| Crystal | System | Functional | Remark | Result |
|---|---|---|---|---|
| Au–Pb pair (neutral atoms, isolated) | for the lowest-energy unrestricted determinant found | scalar-relativistic MP2 | unlike r2SCAN's | 2M_S at R = 1.5 Å 1 |
| S–Rh pair (neutral atoms, isolated) | for the lowest-energy unrestricted determinant found | scalar-relativistic r2SCAN | - | 2M_S at R = 0.25 Å 3; 2M_S at R = 0.35 Å 1; 2M_S at R = 0.4 Å 1; 2M_S at R = 0.45 Å 1; 2M_S at R = 0.5 Å 1; 2M_S at R = 0.6 Å 1 |
| a free neutral S atom | lowest spin-unrestricted state found | scalar-relativistic r2SCAN | - | net number of unpaired spins 2; highest occupied orbital energy -6.39 eV |
| Na–Sb pair (neutral atoms, isolated) | for the lowest-energy unrestricted determinant found | scalar-relativistic MP2 | unlike r2SCAN's | 2M_S at R = 0.3 Å 0.00; 2M_S at R = 1.6 Å 0.00 |
| Ne–Tl pair (neutral atoms, isolated) | for the lowest-energy unrestricted determinant found | scalar-relativistic MP2 | unlike r2SCAN's | 2M_S at R = 1.1 Å 1 |
| V–Ir pair (neutral atoms, isolated) | for the lowest-energy unrestricted determinant found | scalar-relativistic r2SCAN | - | 2M_S at R = 0.7 Å 2; 2M_S at R = 0.8 Å 2; 2M_S at R = 0.9 Å 2; 2M_S at R = 1 Å 2; 2M_S at R = 1.1 Å 2; 2M_S at R = 1.2 Å 2 |
| Rh–Ag pair (neutral atoms, isolated) | for the lowest-energy unrestricted determinant found | scalar-relativistic LDA | unlike r2SCAN's | 2M_S at R = 1.3 Å 0.00 |
| C–Cd pair (neutral atoms, isolated) | for the lowest-energy unrestricted determinant found | scalar-relativistic r2SCAN | - | 2M_S at R = 1 Å 2; 2M_S at R = 1.1 Å 2; 2M_S at R = 1.2 Å 2; 2M_S at R = 1.3 Å 2; 2M_S at R = 1.4 Å 2; 2M_S at R = 1.5 Å 2 |
| La–Au pair (neutral atoms, isolated) | for the lowest-energy unrestricted determinant found | scalar-relativistic PBE0 | unlike r2SCAN's | 2M_S at R = 0.8 Å 4 |
| Br–Mo pair (neutral atoms, isolated) | for the lowest-energy unrestricted determinant found | scalar-relativistic r2SCAN | - | 2M_S at R = 0.8 Å 3; 2M_S at R = 0.9 Å 3; 2M_S at R = 1 Å 3; 2M_S at R = 1.1 Å 1; 2M_S at R = 1.2 Å 1; 2M_S at R = 1.3 Å 1 |
| an isolated pair of neutral Si and Tc atoms | lowest electronic state found, spin-unrestricted | scalar-relativistic MP2 | unlike r2SCAN's | 2M_S at R = 1.8 Å 1; 2M_S at R = 2 Å 1 |
| Br–Rb pair (neutral atoms, isolated) | for the lowest-energy unrestricted determinant found | scalar-relativistic r2SCAN | spin-contaminated, so the true ground state's may differ | 2M_S at R = 0.4 Å 0.00 |